First-principles data

Within DFT (PBEsol), trigonal Al5GaIn2N8 (space group #156) (+1.6% biaxial strain in the (0001) plane) is found to have a calculated E_g (direct) of 0.987 eV.

Within MACE-MPA-0 (machine-learned potential), ScTiO3 (space group R-3c) is found to have a single-crystal elastic constant C11 of -62.85 GPa, a single-crystal elastic constant C12 of 600.0 GPa, a single-crystal elastic constant C13 of 118.8 GPa, a single-crystal elastic constant C33 of 112.5 GPa and a single-crystal elastic constant C44 of 49.70 GPa.

Within DFT (r2SCAN), YIn3 (space group Pm-3m) (on the lattice of YTl3) is found to have an incompressibility of 42 GPa.

NiSi2 (space group Fm-3m) (at 16 GPa) was studied in DFT (PBE), where its lowest optical phonon frequency at Γ (imaginary shown as negative) equals 354.3 cm^-1.

ZnSe (+1% uniaxial strain along [111]) was studied in DFT (PBE), where its calculated E_g (direct) equals 1.158 eV. Measurements on unstrained ZnSe (F-43m) find a band gap of 2.8 eV (bulk).

monoclinic PtTiCa2O6 (space group #12) was studied in MACE-MPA-0+D3(BJ) (machine-learned potential), where its incompressibility equals 171 GPa.

monoclinic Sn5Pb5S6Te4 (space group #8) (+2.4% biaxial strain in the (100) plane) was studied in DFT (PBEsol), where its lattice parameter a equals 30.40 angstrom, its length of lattice vector b equals 4.375 angstrom, its c equals 8.843 angstrom, its crystallographic density D_x equals 6.638 g/cm³, its average nearest-neighbor distance equals 2.881 angstrom and its shortest Te–X distance (X in the first shell) equals 3.044 angstrom.

Within DFT (PBE), a sheet of BiSbSeTe2 is found to have a calculated E_g (direct) of 1.249 eV.

Within BLYP, orthorhombic GaScYN3 (space group #44) is found to have an enthalpy of formation of -1.1 eV per atom.

Within DFT (PBEsol), TiNiSi2 (space group P4/mmm) (-0.75% biaxial strain in the (010) plane) is found to have an average DOS within approximately ±0.2 eV of the Fermi level of 0.476 states/eV per atom and a mean Fermi velocity ⟨v_F⟩ of 4.218 10⁵ m/s.

rock-salt LaTe (space group Fm-3m) was studied in PET-OMat-S (machine-learned potential) (remark: without LO-TO splitting), where its maximum zone-center phonon frequency (no LO-TO splitting) equals 146 cm^-1.

cubic MnRb2F6 (space group #225) (+1.6% biaxial strain in the (111) plane) was studied in HSEsol, where its calculated bandgap energy equals 5.6 eV.

Within DFT (PBEsol), cubic AlLaO3 (space group #221) (+4.5% biaxial strain in the (111) plane) is found to have a calculated bandgap energy of 3.1 eV. Experimentally, unstrained AlLaO3 (perovskite) has a band gap of 5.6 eV (d-state bandgap).

Cu2InGaO4 (space group P-3m1) (at 9 GPa) was studied in PW91 (remark: doubtful), where its hole eff. mass (directional harmonic avg.) equals 2.961 m_e.

monoclinic WO3 (space group P21/c) (+2.4% biaxial strain in the (100) plane) was studied in DFT (PBE), where its calculated bandgap energy equals 1.4 eV. As measured, unstrained WO3 (P21/c) has a band gap of 2.8 eV (approximate).

CuBiSCl2 (space group Cmcm) (+2% uniaxial strain along [100]) was studied in DFT-LDA, where its electron effective mass equals 0.36 m_e.